Calculated properties

Calculations on a vacancy–N defect pair (v(O)–N(O)) in sinoite (disilicon dinitride oxide) (charge +1, Cs symmetry, atom: the defect's N, with 2 Si as neighbours) with r²SCAN (remark: the structure may be metastable in r2SCAN) yield a bond angle θ(Si-N-Si) of 144 deg. With r²SCAN, we obtain for N on O's site in alpha-quartz SiO2 [P3221] (charge 0, C1 symmetry, atom: the defect's N, with 2 Si as neighbours) a bond angle θ(Si-N-Si) of 136 deg.